{"formula": "HMnOI", "sg": "Pmc21, #26", "case": "under biaxial strain of -3% in the (010) plane, other dimensions fixed", "xc": "DFT (r2SCAN)", "average nearest-neighbor distance ⟨dNN⟩ [Å]": 1.731, "distance from iodine to the closest atom in its first coordination shell [Å]": 2.759, "maximum distance from I to its first-shell neighbors [Å]": 3.002}
{"formula": "Zr5SnSi2 (zirconium tin silicide)", "sg": "I4/mcm, #140", "case": "fixed Ti5SnSi2 cell", "xc": "DFT (r2SCAN)", "average nearest-neighbor distance ⟨dNN⟩ [Å]": 2.590, "Zr-site bond distance averaged over the first neighbor shell [Å]": 2.820}
{"formula": "FeSbO4", "sg": "I41md, #109", "case": "fixed FeBiO4 cell", "xc": "DFT (r2SCAN)", "average nearest-neighbor distance ⟨dNN⟩ [Å]": 1.975}
{"formula": "Lu2C3N6", "sg": "C2/m, #12", "case": "fixed Y2C3N6 cell", "xc": "hybrid DFT (HSE06)", "average nearest-neighbor distance ⟨dNN⟩ [Å]": 1.422, "Lu-site bond length averaged over the 7 nearest neighbours [Å]": 2.426}
{"formula": "intermetallic TiRh4Al5", "sg": "P4/mmm, #123", "case": "under biaxial strain of -2.25% in the (001) plane, other dimensions fixed", "xc": "DFT (r2SCAN)", "average nearest-neighbor distance ⟨dNN⟩ [Å]": 2.557, "distance from aluminum to the closest atom in its first coordination shell [Å]": 2.526, "maximum distance from Al to its first-shell neighbors [Å]": 3.007}
{"formula": "HgCd2S2Te", "sg": "P3m1", "case": "on the lattice of HgZn2S2Te", "xc": "DFT (r2SCAN)", "average nearest-neighbor distance ⟨dNN⟩ [Å]": 2.477, "Cd-site bond length averaged over the 4 nearest neighbours [Å]": 2.501}
{"formula": "CrPt5P", "sg": "P4/mmm", "case": "spins 120° spiral", "xc": "DFT (PBEsol)", "average nearest-neighbor distance ⟨dNN⟩ [Å]": 2.516}
{"formula": "WC-type NbN", "sg": "P-6m2, #187", "case": "+3% shear, axes [0001] and [11-20]", "xc": "DFT (r2SCAN)", "average nearest-neighbor distance ⟨dNN⟩ [Å]": 2.203, "distance from nitrogen to the closest atom in its first coordination shell [Å]": 2.203, "maximum distance from N to its first-shell neighbors [Å]": 2.260}